Simulation summary

HBr adsorbed on Mo(110), with half a layer of O in threefold hollows (2×1), coverage 0.89 per nm², reacted: split into Br (on Mo) and H (on Mo), 1 Br-H bond opened by vdW-DF2 (remark: not checked against measurements) => E_ads for reactive adsorption from the gas phase (negative if exothermic) -1.52 eV